## Au1 Cu1 Rh2 Sc4 (R-3m)
r²SCAN results
C11: 185 GPa
C12: 99.1 GPa
C13: 94.4 GPa
C33: 187 GPa
C44: 40.2 GPa
C14: -4.9 GPa

## C1 Fe3 Zn1 (R-3m)
r²SCAN results
C11: 300 GPa
C12: 102 GPa
C13: 105 GPa
C33: 233 GPa
C44: 103 GPa
C14: 24.4 GPa

## Hf1 N1 Ti1 (C2/m)
r²SCAN results
C44: 110 GPa
C55: 74.7 GPa
C66: 130 GPa
C15: 66.2 GPa
C25: -12.8 GPa
C35: -34.3 GPa

## Mo3 Ti1 (Immm)
r²SCAN results
C44: 127 GPa
C55: 64.9 GPa
C66: 69.6 GPa

## Ca1 Mg5 P4 (P-3m1)
r²SCAN results
C11: 123 GPa
C12: 51.0 GPa
C13: 29.9 GPa
C33: 109 GPa
C44: 38.5 GPa
C14: -13.2 GPa

## C1 Ga1 Mn1 Ti1 (P-3m1)
r²SCAN results
C11: 303 GPa
C12: 70.9 GPa
C13: 78.0 GPa
C33: 289 GPa
C44: 115 GPa
C14: -7.6 GPa

## C2 Ga1 P1 V4 (P-6m2)
r²SCAN results
C11: 361 GPa
C12: 93.9 GPa
C13: 148 GPa
C33: 347 GPa
C44: 178 GPa

## C6H6ClN5 (P21)
r2SCAN+rVV10 results
C46: -1.1 GPa

## C4H8MnN2O6 (C2/c)
r2SCAN+U+rVV10 results
C11: 22.9 GPa
C12: 11.1 GPa
C13: 15.5 GPa
C22: 69.3 GPa
C23: 34.5 GPa
C33: 49.8 GPa

## Ga4 Ir2 Sc1 Y1 (Amm2)
r²SCAN results
C44: 13.9 GPa
C55: 60.2 GPa
C66: 80.0 GPa

## Nb2Zn2Al (Cmmm)
r²SCAN results
remark: elastically unstable
C44: -17.9 GPa
C55: 106 GPa
C66: 102 GPa

## Co2 Nb1 O9 Sr3 (C2)
r2SCAN+U results
C11: 264 GPa
C12: 80.0 GPa
C13: 79.9 GPa
C22: 257 GPa
C23: 81.4 GPa
C33: 276 GPa

## C7H7LiO4 (P21/c)
r2SCAN+rVV10 results
C46: 3.4 GPa

## Al1 Fe1 Nb1 Ni1 (F-43m)
r²SCAN results
C11: 284 GPa
C12: 144 GPa
C44: 119 GPa

## BaCu2(AsO4)2 (P21/c)
r²SCAN results
C46: -0.6 GPa

## Ag8 Au3 (C2/m)
r²SCAN results
C44: 43.3 GPa
C55: 26.3 GPa
C66: 44.3 GPa
C15: -12.9 GPa
C25: 0.7 GPa
C35: 13.6 GPa

## C12H32O22Yb2 (P-1)
r2SCAN+rVV10 results
C24: 4.5 GPa
C25: 0.1 GPa
C26: 2.8 GPa
C34: 4.2 GPa
C35: 7.0 GPa
C36: 5.0 GPa

## Hf1 Se1 (P-6m2)
r²SCAN results
C11: 205 GPa
C12: 86.6 GPa
C13: 101 GPa
C33: 252 GPa
C44: 130 GPa

## Co1 Fe3 (P-1)
r²SCAN results
C11: 314 GPa
C12: 141 GPa
C13: 121 GPa
C22: 344 GPa
C23: 110 GPa
C33: 369 GPa

## Ag1 La1 Se4 Sn2 (P2/m)
r2SCAN+rVV10 results
C46: 11.2 GPa

## Al7 La2 Zn1 (P4mm)
r²SCAN results
C11: 105 GPa
C12: 51.1 GPa
C13: 59.6 GPa
C33: 124 GPa
C44: 48.3 GPa
C66: 48.8 GPa

## C24H24O18Yb2 (P-1)
r2SCAN+rVV10 results
C24: -4.2 GPa
C25: 1.0 GPa
C26: -7.9 GPa
C34: -14.6 GPa
C35: 10.4 GPa
C36: -15.0 GPa

## CoNi6Zn (P4/mmm)
r²SCAN results
C11: 273 GPa
C12: 175 GPa
C13: 165 GPa
C33: 278 GPa
C44: 137 GPa
C66: 145 GPa

## C34H28CaN2O8P2 (C2)
r2SCAN+rVV10 results
C44: 6.3 GPa
C55: 9.7 GPa
C66: 5.8 GPa
C15: -1.3 GPa
C25: 3.7 GPa
C35: -14.3 GPa

## Al4 Ba1 O7 (Pmn21)
r²SCAN results
C11: 108 GPa
C12: 22.3 GPa
C13: 12.6 GPa
C22: 106 GPa
C23: 14.9 GPa
C33: 109 GPa

## Sr2Ag2Au (C2/m)
r²SCAN results
C46: 1.3 GPa

## Ba1 F5 Fe1 (P21/c)
r2SCAN+U results
C11: 101 GPa
C12: 32.6 GPa
C13: 44.5 GPa
C22: 99.1 GPa
C23: 29.4 GPa
C33: 91.7 GPa

## Al1 F6 Ga1 Zn1 (P312)
r²SCAN results
C11: 96.4 GPa
C12: 58.1 GPa
C13: 27.8 GPa
C33: 42.4 GPa
C44: 10.2 GPa
C15: 3.6 GPa

## Ba5 N5 W1 (C2/m)
r2SCAN+rVV10 results
C44: 7.1 GPa
C55: 16.9 GPa
C66: 27.5 GPa
C15: 0.6 GPa
C25: -2.1 GPa
C35: 5.5 GPa

## Al1 F6 Ni1 Pd1 (C2/c)
r2SCAN+U results
C44: 13.4 GPa
C55: 12.9 GPa
C66: 27.8 GPa
C15: 6.5 GPa
C25: -2.2 GPa
C35: 5.3 GPa

## Mg1 Pd4 Pt4 (I4/mmm)
r²SCAN results
C11: 288 GPa
C12: 130 GPa
C13: 181 GPa
C33: 263 GPa
C44: 104 GPa
C66: 55.0 GPa

## Ag1 Ba8 Sr2 (C2/m)
r²SCAN results
C11: 20.5 GPa
C12: 5.5 GPa
C13: 4.8 GPa
C22: 17.4 GPa
C23: 6.2 GPa
C33: 16.0 GPa